Crystal & Symmetry & Case & Method & Remark & Result \\
\hline
ordered V₂Ge₀.₅Si₀.₅N & P6̄m2, no. 187 & - & LDA & - & mean density of states in a window of roughly ±0.4 eV centred on EF 0.774 states/eV per atom \\
SrAu₄Sb & F4̄3m, no. 216 & neutral gold antisite on the antimony site, 24-atom cell & r2SCAN+D4 & - & mean density of states in a window of roughly ±0.4 eV centred on EF 0.269 states/eV per atom \\
Sr₂SnSb₂ & P4/mbm, no. 127 & neutral antimony antisite on the tin site, 30-atom cell & r2SCAN & - & mean density of states in a window of roughly ±0.4 eV centred on EF 0.510 states/eV per atom \\
Sr2Pt4Si3 & C2 & - & HISS & - & mean density of states in a window of roughly ±0.4 eV centred on EF 0.416 states/eV per atom \\
HfTi3Mo4C8 & P-1 & Si substituting for C (site 2 of 3), 1 in 24 & PBEsol & doubtful: the cell isn't fully relaxed & mean density of states in a window of roughly ±0.4 eV centred on EF 0.332 states/eV per atom \\
Ca₂PdCuP₂ & P6̄m2, no. 187 & neutral oxygen interstitial defect, 24-atom cell & r2SCAN & - & mean density of states in a window of roughly ±0.4 eV centred on EF 0.203 states/eV per atom \\
Y₂Ir₃PtSi₄ & P4̄m2, no. 115 & - & HSEsol & - & mean density of states in a window of roughly ±0.4 eV centred on EF 0.329 states/eV per atom \\
Ir₄Ni & C2/m, no. 12 & manganese replacing iridium, 1 in 24 & HSEsol & - & mean density of states in a window of roughly ±0.4 eV centred on EF 0.593 states/eV per atom; spin polarization near the Fermi level -8.00 %; total magnetic moment per cell 12.61 μ_B; maximum site-projected spin moment 3.880 μ_B \\
Pd₈AuSn₂ & Immm, no. 71 & - & r2SCAN+SOC & - & mean density of states in a window of roughly ±0.4 eV centred on EF 0.404 states/eV per atom \\
VMnIr₂ & P4/mmm, no. 123 & - & BEEF-vdW & doubtful & mean density of states in a window of roughly ±0.4 eV centred on EF 0.882 states/eV per atom; spin polarization near the Fermi level -34.12 %; maximum site-projected spin moment 2.452 μ_B \\
ordered Cs₀.₅Rb₀.₂₅K₀.₂₅CdSb₀.₅As₀.₅ & P1, no. 1 & - & PBEsol & - & mean density of states in a window of roughly ±0.4 eV centred on EF 0.090 states/eV per atom; ΔH_mix relative to CsRbCd₂SbAs (P1) and CsKCd₂SbAs (P1) -0.361 meV per atom \\
Nb₆FeAs₂ & P31m, no. 157 & - & AM05 & - & mean density of states in a window of roughly ±0.4 eV centred on EF 0.717 states/eV per atom \\
Ti₂Sn & P6₃/mmc, no. 194 & lutetium replacing titanium (11-fold site), 1 in 24 & r2SCAN & - & mean density of states in a window of roughly ±0.4 eV centred on EF 0.815 states/eV per atom \\
Ta2Sn3Se10 & P-1 & - & r2SCAN & - & mean density of states in a window of roughly ±0.4 eV centred on EF 0.229 states/eV per atom \\
Fe4Pt3Ni5 & Pm & - & PBEsol & - & mean density of states in a window of roughly ±0.4 eV centred on EF 1.011 states/eV per atom; spin polarization near the Fermi level -44.68 %; maximum site-projected spin moment 2.890 μ_B \\
TiMo₃Se₃Te₅ & P1, no. 1 & sulfur replacing selenium (next to 1 Mo and 2 Ti), 1 in 6 & vdW-DF-cx & - & mean density of states in a window of roughly ±0.4 eV centred on EF 0.469 states/eV per atom \\
Mo₃Ni & Pm3̄n, no. 223 & lead replacing molybdenum, 1 in 24 & PBEsol & - & mean density of states in a window of roughly ±0.4 eV centred on EF 1.019 states/eV per atom \\
SnGe5 & P21/m & Si substituting for Sn, 1 in 8 & r2SCAN & - & mean density of states in a window of roughly ±0.4 eV centred on EF 0.042 states/eV per atom \\
Ca₂La₄As₃N₂ & I4/mmm, no. 139 & - & r2SCAN+D3(BJ)+SOC & - & mean density of states in a window of roughly ±0.4 eV centred on EF 0.225 states/eV per atom \\
ordered Ba₀.₅Sr₁.₅Zn & C2/m, no. 12 & neutral hydrogen interstitial defect, 36-atom cell & r2SCAN+SOC & - & mean density of states in a window of roughly ±0.4 eV centred on EF 1.091 states/eV per atom \\
Au2AgCuIn2 & P-4m2 & neutral Cu interstitial, 24-atom cell & r2SCAN+SOC & - & mean density of states in a window of roughly ±0.4 eV centred on EF 0.344 states/eV per atom \\
Ba₄MgAg₂ & P6₃/mmc, no. 194 & copper replacing silver, 1 in 12 & r2SCAN+SOC & - & mean density of states in a window of roughly ±0.4 eV centred on EF 0.913 states/eV per atom \\
Nb2W3Mo2 & R-3m & neutral W-on-Nb antisite, 28-atom cell & rev-vdW-DF2 & - & mean density of states in a window of roughly ±0.4 eV centred on EF 0.466 states/eV per atom \\
TaW₄MoN₆ & P3m1, no. 156 & neutral missing tungsten atom (site 1 of 4), 48-atom cell & rev-vdW-DF2 & - & mean density of states in a window of roughly ±0.4 eV centred on EF 0.567 states/eV per atom \\